IrPTe (Pmn21) / TM / cell volume per atom: 18.9 A^3/atom
MgHfPtZn (F-43m), (110) surface, film thickness 4.5 Å / r2SCAN / work function Φ: 4.11 eV
Zr4SnSe5Te5 (P3m1), Bi at the Te position (Bi_{Te}) (site 5 of 5), 1 out of 15 / rVV10 / DOS within ~0.4 eV of EF: 0.398 states/eV per atom
TaTi3Mo2Pt2 (I4mm) / HSEsol / cell volume per atom: 15.4 A^3/atom